Calculated properties

Within optB88-vdW//r2SCAN+rVV10, tetrakis(dimethylamido)hafnium adsorbed on (2×2) oxygen-covered Ru(0001) surface (¼ ML in threefold hcp sites) (1.01 nm² periodic slab model) (remark: not checked against measurements; crowded by its periodic images) is found to have a molecular ΔE_ads (negative for binding) of -2.86 eV.